Computed values

## gas-phase reaction SnCl3(NH2) → SnCl3 + NH2
ωB97M(2)//PBE0-D3(BJ) results
remark: not checked against measurements
bond dissociation enthalpy at 298 K: 307.9 kJ mol⁻¹

## the gas-phase reaction Ti(NMe2)4(PMe3) → Ti(NMe2)4 + PMe3
r²SCAN-D4//PBE0-D3(BJ) results
remark: not checked against measurements
bond dissociation enthalpy at 298 K: 17.8 kJ mol⁻¹

## the gas-phase reaction Sc(iPr-fmd)3 → Sc(iPr-fmd)2 + iPr-fmd, iPr-fmd: N,N'-diisopropylformamidinato
r²SCAN-D4//PBE0-D3(BJ) results
remark: not checked against measurements
bond dissociation enthalpy at 298 K: 449.7 kJ mol⁻¹

## the gas-phase reaction Sn(tBu)4 → Sn(tBu)3 + tBu
ωB97M-V//PBE0-D3(BJ) results
bond dissociation enthalpy at 298 K: 245.3 kJ mol⁻¹
ΔGr at 298 K and 1 bar: 175 kJ mol⁻¹
ΔGr at 500 K and 1 bar: 128 kJ mol⁻¹
ΔGr at 700 K and 1 bar: 83 kJ mol⁻¹

## the gas-phase reaction NiMe2(cod) → NiMe2 + cod, cod: 1,5-cyclooctadiene
ωB97M-V//PBE0-D3(BJ) results
remark: not checked against measurements; unsure, as CCSD(T) disagrees; a ground state's spin is unsure
bond dissociation enthalpy at 298 K: 140.9 kJ mol⁻¹
ΔGr at 298 K and 1 bar: 74 kJ mol⁻¹
ΔGr at 500 K and 1 bar: 30 kJ mol⁻¹
ΔGr at 700 K and 1 bar: -12 kJ mol⁻¹

## gas-phase reaction Zn(GeH3)Cl → ZnCl + GeH3
CCSD(T)//PBE0-D3(BJ) results
bond dissociation enthalpy at 298 K: 300.1 kJ mol⁻¹

## gas-phase reaction WCl2(NH2)4 → WCl2(NH2)3 + NH2
ωB97M-V//PBE0-D3(BJ) results
remark: not checked against measurements
bond dissociation enthalpy at 298 K: 177.8 kJ mol⁻¹
ΔGr at 298 K and 1 bar: 129 kJ mol⁻¹
ΔGr at 500 K and 1 bar: 96 kJ mol⁻¹
ΔGr at 700 K and 1 bar: 64 kJ mol⁻¹

## gas-phase reaction P(NEtMe)3 → P(NEtMe)2 + NEtMe
ωB97M(2)//PBE0-D3(BJ) results
remark: not checked against measurements
bond dissociation enthalpy at 298 K: 293.8 kJ mol⁻¹

## the gas-phase reaction GeH2Br2 → GeHBr2 + H
ωB97M-V//PBE0-D3(BJ) results
bond dissociation enthalpy at 298 K: 326.7 kJ mol⁻¹
ΔGr at 298 K and 1 bar: 290 kJ mol⁻¹
ΔGr at 500 K and 1 bar: 264 kJ mol⁻¹
ΔGr at 700 K and 1 bar: 237 kJ mol⁻¹

## gas-phase reaction In(acnac)3 → In(acnac)2 + acnac, acnac: 4-methylamino-3-penten-2-onato
r²SCAN-D4//PBE0-D3(BJ) results
remark: not checked against measurements
bond dissociation enthalpy at 298 K: 343.6 kJ mol⁻¹

## gas-phase reaction Ru(CO)4(NH3) → Ru(CO)4 + NH3
r²SCAN-D4//PBE0-D3(BJ) results
remark: this method missed its lab check
bond dissociation enthalpy at 298 K: 99.0 kJ mol⁻¹

## gas-phase reaction MoBr3 → MoBr2 + Br
ωB97M(2)//PBE0-D3(BJ) results
bond dissociation enthalpy at 298 K: 325.4 kJ mol⁻¹

## gas-phase reaction Hf(OMe)3(OiPr) → Hf(OMe)2(OiPr) + OMe
r²SCAN-D4//PBE0-D3(BJ) results
remark: not checked against measurements
bond dissociation enthalpy at 298 K: 459.3 kJ mol⁻¹

## gas-phase reaction Ti(NMe2)3(O2CH) → Ti(NMe2)3 + O2CH
PBE0-D3(BJ) results
remark: not checked against measurements
bond dissociation enthalpy at 298 K: 457.9 kJ mol⁻¹
ΔrS(298 K, 1 bar): 182 J/(mol K)

## the gas-phase reaction Ag(NMe2) → Ag + NMe2
PBE0-D3(BJ) results
remark: not checked against measurements
bond dissociation enthalpy at 298 K: 101.5 kJ mol⁻¹
ΔrS(298 K, 1 bar): 130 J/(mol K)

## gas-phase reaction BH2(nPr) → BH2 + nPr
CCSD(T)//PBE0-D3(BJ) results
remark: not checked against measurements
bond dissociation enthalpy at 298 K: 424.5 kJ mol⁻¹

## the gas-phase reaction SnBr2 → SnBr + Br
r²SCAN-D4//PBE0-D3(BJ) results
remark: spin-orbit coupling is treated only roughly
bond dissociation enthalpy at 298 K: 328.3 kJ mol⁻¹

## gas-phase reaction RhH(PF3)4 → Rh(PF3)4 + H
PBE0-D3(BJ) results
remark: not checked against measurements
bond dissociation enthalpy at 298 K: 306.2 kJ mol⁻¹
ΔrS(298 K, 1 bar): 144 J/(mol K)

## gas-phase reaction AlEt3 → AlEt2 + Et
ωB97M-V//PBE0-D3(BJ) results
remark: not checked against measurements
bond dissociation enthalpy at 298 K: 328.9 kJ mol⁻¹
ΔGr at 298 K and 1 bar: 273 kJ mol⁻¹
ΔGr at 500 K and 1 bar: 234 kJ mol⁻¹
ΔGr at 700 K and 1 bar: 194 kJ mol⁻¹

## gas-phase reaction ZrH4 → ZrH3 + H
CCSD(T)//PBE0-D3(BJ) results
remark: not checked against measurements
bond dissociation enthalpy at 298 K: 306.7 kJ mol⁻¹

## the gas-phase reaction GaMe3(CO) → GaMe3 + CO
r²SCAN-D4//PBE0-D3(BJ) results
remark: this method missed its lab check
bond dissociation enthalpy at 298 K: 21.2 kJ mol⁻¹

## the gas-phase reaction GeH3(iPr) → GeH3 + iPr
r²SCAN-D4//PBE0-D3(BJ) results
bond dissociation enthalpy at 298 K: 268.2 kJ mol⁻¹

## gas-phase reaction Ge(NEtMe)2 → Ge(NEtMe) + NEtMe
PBE0-D3(BJ) results
remark: not checked against measurements
bond dissociation enthalpy at 298 K: 272.9 kJ mol⁻¹
ΔrS(298 K, 1 bar): 211 J/(mol K)

## gas-phase reaction Mg(NiPr2)2 → Mg(NiPr2) + NiPr2
ωB97M(2)//PBE0-D3(BJ) results
remark: not checked against measurements
bond dissociation enthalpy at 298 K: 301.2 kJ mol⁻¹

## gas-phase reaction SnCl2(OMe2) → SnCl2 + Me2O
ωB97M(2)//PBE0-D3(BJ) results
remark: not checked against measurements
bond dissociation enthalpy at 298 K: 72.6 kJ mol⁻¹

## gas-phase reaction ZrF4(NCMe) → ZrF4 + MeCN, NCMe: acetonitrile
PBE0-D3(BJ) results
remark: not checked against measurements
bond dissociation enthalpy at 298 K: 67.6 kJ mol⁻¹
ΔrS(298 K, 1 bar): 126 J/(mol K)

## gas-phase reaction Si(vinyl)Cl3 → SiCl3 + vinyl
ωB97M-V//PBE0-D3(BJ) results
remark: not checked against measurements
bond dissociation enthalpy at 298 K: 425.3 kJ mol⁻¹
ΔGr at 298 K and 1 bar: 372 kJ mol⁻¹
ΔGr at 500 K and 1 bar: 335 kJ mol⁻¹
ΔGr at 700 K and 1 bar: 299 kJ mol⁻¹

## the gas-phase reaction InMe(NH2)2 → InMe(NH2) + NH2
ωB97M(2)//PBE0-D3(BJ) results
remark: not checked against measurements
bond dissociation enthalpy at 298 K: 315.0 kJ mol⁻¹

## gas-phase reaction Sb(OH)3 → Sb(OH)2 + OH
ωB97M(2)//PBE0-D3(BJ) results
remark: not checked against measurements
bond dissociation enthalpy at 298 K: 383.7 kJ mol⁻¹

## gas-phase reaction AlCl2(OH) → AlCl2 + OH
ωB97M-V//PBE0-D3(BJ) results
remark: not checked against measurements
bond dissociation enthalpy at 298 K: 532.4 kJ mol⁻¹
ΔGr at 298 K and 1 bar: 488 kJ mol⁻¹
ΔGr at 500 K and 1 bar: 457 kJ mol⁻¹
ΔGr at 700 K and 1 bar: 428 kJ mol⁻¹

## gas-phase reaction ZnH(OSiMe3) → ZnH + OSiMe3
PBE0-D3(BJ) results
remark: not checked against measurements
bond dissociation enthalpy at 298 K: 427.1 kJ mol⁻¹
ΔrS(298 K, 1 bar): 148 J/(mol K)

## gas-phase reaction TaCl3(OH)2 → TaCl3(OH) + OH
ωB97M-V//PBE0-D3(BJ) results
remark: not checked against measurements
bond dissociation enthalpy at 298 K: 428.9 kJ mol⁻¹
ΔGr at 298 K and 1 bar: 379 kJ mol⁻¹
ΔGr at 500 K and 1 bar: 346 kJ mol⁻¹
ΔGr at 700 K and 1 bar: 313 kJ mol⁻¹